DFT results

Task: estimate the detailed balance with unit sticking on rev-vdW-DF2 result for Al(CH3CH(CH2)CH3)2(EtCp) adsorbed on Al/Co-terminated CoAl(110) (remark: this method missed its lab check on binding energies; the program warned about an electronic state).
Answer: log10 of the desorption rate constant in s⁻¹ (200 °C) -12.6, log10 of the desorption rate constant in s⁻¹ (300 °C) -6.8 and log10 of the desorption rate constant in s⁻¹ (400 °C) -2.7

Task: estimate the r2SCAN ΔSCF on r2SCAN+rVV10 geometries result for a surface Si atom (bonded to 3 N, and to Br of the adsorbate; 0.3 Å below the adsorbate-free surface's top heavy atom) beside intact adsorbed HBr on bare β-Si3N4 (0001) surface (coverage 0.67 per nm²) (remark: its lab check passed, but had no case like this; the surface is metastable, as it has a lower form; at best metastable, as a reacted form is lower).
Answer: core-level Si 2p3/2 binding energy (from the vacuum level of the adsorbate-free surface, calibrated to one measured line) 107.18 eV, core-level Si 2p3/2 binding-energy shift (relative to the substrate's own line) 0.37 eV, initial-state part of the Si 2p3/2 shift (relative to the substrate's own line) 0.45 eV and final-state (screening) part of the Si 2p3/2 shift (relative to the substrate's own line) -0.08 eV

Task: estimate the HSE06 result for H_i-H_i in monoclinic HfO2 (charge -1, spin 1/2, about Ci symmetry, nucleus: O with 4 Hf at 2.13 to 2.28 Å, 2.73 Å from the atom with the most spin, mean of 2 alike) (remark: this charge is never the stable one).
Answer: isotropic ¹⁷O hyperfine coupling a -4.20 MHz, axial ¹⁷O hyperfine coupling b (A∥ = a + 2b) -2.64 MHz, quadrupole coupling eQVzz/h of ¹⁷O 0.71 MHz, field-gradient asymmetry η 0.84, net spin on the atom (in its Voronoi cell) 0.023 electrons and net p spin on the atom (in its PAW sphere) 0.009 electrons

Q: What does r2SCAN give for the jump of one host Rh atom into a neighboring Rh vacancy in Rh2Si (Pnma) (2.81 Å jump with fractional vector 0.32, -0.5, 0.14, from the 4c Rh site whose nearest neighbor is Si at 2.39 Å to an equivalent one) (remark: not checked against measurements)?
A: The energy barrier is 2.00 eV.

Q: What does PBEsol ΔSCF on r2SCAN+rVV10 geometries give for a Ta atom (in C8H24N4Ta; bonded to 4 N, and to 2 Si of the surface) of reacted Ta(NMe2)5 (split into C8H24N4Ta (on Si and Ti) and C2H6N (on Ti)) on bare C54-TiSi2(001) (coverage 0.64 per nm²) (remark: not checked against measurements; the thin slab distorts; the surface is metastable, as it has a lower form; other products may be lower; less sure for a transition metal in a compound)?
A: The core-level Ta 4f7/2 binding-energy shift (relative to Ta bonded to 5 N in gaseous Ta(NMe2)5, after adding the adsorbate-free surface's work function) is -1.69 eV.

Task: estimate the r2SCAN result for Zn_Al in B2 AlRu (Pm-3m) (remark: not checked against measurements).
Answer: isotropic principal value of the elastic dipole (positive if it expands the crystal) 0.1 eV

Task: estimate the HSE06 ΔSCF on r2SCAN+rVV10 geometries result for an O atom (in C5H13AlO; bonded to C and Al, and to Si of the surface) of reacted AlMe2(OiPr) (turned into C5H13AlFO (with F from the slab, on Si)) on Si(100)-(2×1) with two F atoms per dimer, one at each end (coverage 0.85 per nm²) (remark: not checked against measurements; other products may be lower).
Answer: core-level O 1s binding-energy shift (relative to O bonded to C and Al in gaseous AlMe2(OiPr)) 1.93 eV

Task: estimate the ωB97M-V//ωB97X-D3(BJ) result for gaseous SiCl(OH)2 (name: chlorodihydroxosilicon).
Answer: change in the cation's energy on relaxing from the neutral's geometry -1.49 eV and change in the anion's energy on relaxing from the neutral's geometry -0.99 eV

Task: estimate the r2SCAN+rVV10 result for wurtzite-type AlN with zinc substituted on 8.33% and zirconium on 8.33% of the cation sites ((0001) film at +3% biaxial strain, one quasi-random Al40Zn4Zr4N48 cell, single domain) (remark: not checked against measurements).
Answer: piezoelectric constant e33 2.53 C/m², piezoelectric constant e31 -0.47 C/m², piezoelectric constant e15 -0.13 C/m² and piezoelectric constant e31,f of a clamped film -1.65 C/m²

Task: estimate the r2SCAN+rVV10 result for the reaction Si-N + H2 → Si-H + H-N of one molecule with one Si-N bond in silicon-rich hydrogenated amorphous silicon nitride (SiN:H) with 13% H (modelled as Si52N56H16) (at one 1.79 Å bond picked for a low product, with the attacked Si bonded to 3 N and 1 Si, and the leaving N to 3 Si at angles of 111° and 128° to the bond) (remark: the glass is a bond-switching model).
Answer: zero-point correction to the energy of the molecule beside the bond before it reacts (relative to the free gas and the empty glass) 0.12 eV, zero-point correction to the transition-state energy (relative to the free gas and the empty glass) 0.10 eV and zero-point correction to the reaction energy (from the free gas and the empty glass) 0.30 eV

Task: estimate the r2SCAN result for Zr2CuGe4 (Cmcm) (r2SCAN structure, axes c < a < b).
Answer: ballistic conductance per area (across the (001) plane) 0.371 ×10¹⁵ S/m², ballistic conductance per area (across the (100) plane) 0.396 ×10¹⁵ S/m², ballistic conductance per area (across the (010) plane) 0.178 ×10¹⁵ S/m², ballistic conductance per area (across the (110) plane) 0.395 ×10¹⁵ S/m², ballistic conductance per area (across the (101) plane) 0.349 ×10¹⁵ S/m² and ballistic conductance per area (across the (011) plane) 0.370 ×10¹⁵ S/m²

Task: estimate the LAK on r2SCAN geometries result for an O atom (bonded to 3 In and 1 Zn; 3.47 Å from the defect) at an O vacancy holding two H (charge +2; as one H on metal and a hydroxyl; the missing O was bonded to 2 In and 2 Zn; nearest metals In at 2.0 Å, Zn at 2.1 Å, In at 2.7 Å, Zn at 3.3 Å and Zn at 3.4 Å) in amorphous In-Zn mixed oxide with a molar In-to-Zn ratio of 2:1 (remark: such values missed their lab check; a learned potential made the glass).
Answer: quadrupole coupling C_Q of ¹⁷O -2.00 MHz

Q: What does scalar-relativistic r2SCAN give for an isolated system of one neutral rhodium atom and one neutral hafnium atom (lowest electronic state found, relative to the separate atoms) (remark: not checked against measurements)?
A: The interaction energy (0.8 Å apart) is 620.0 eV, the interaction energy (0.9 Å apart) is 361.7 eV and the interaction energy (1 Å apart) is 213.5 eV.

Task: estimate the RPBE//r2SCAN+rVV10 result for the reaction SiCl2(g) + H* → SiHCl2* (insertion in a surface bond) at a surface Ge atom on H-passivated Ge(001)-(2×1) (2.56 nm² cell) (remark: not checked against measurements).
Answer: adsorption energy before reaction (negative if bound) 0.15 eV and reaction energy (from the separated reactants to the product) -1.22 eV

Q: What does r2SCAN+rVV10 give for Sr adatom on free-standing 1L 1H-WS2 with one V_W point defect (remark: this method missed its lab check)?
A: The binding energy (at its deepest site, against the free atom, positive if bound) is 5.02 eV, the energy relative to the free atom (at the transition state for passing through) is -3.66 eV, the energy relative to bulk Sr (at its deepest site) is -3.04 eV, the energy relative to bulk Sr (at the transition state for passing through) is -1.68 eV, the energy relative to an adatom on the pristine sheet (at its deepest site) is -3.76 eV and the energy relative to an adatom on the pristine sheet (at the transition state for passing through) is -2.40 eV.

Q: What does rev-vdW-DF2 give for AlH3Cl(ads) → AlH2Cl(ads) + H(ads) on NiAl(110) with mixed Al/Ni termination?
A: The Al-H distance in the transition state (breaking bond) is 2.40 Å, the magnitude of the transition state's imaginary frequency (rigid slab) is 332 cm-1, the net Bader charge on the adsorbate in the transition state is -0.40 e and the zero-point correction to the forward barrier is -0.05 eV.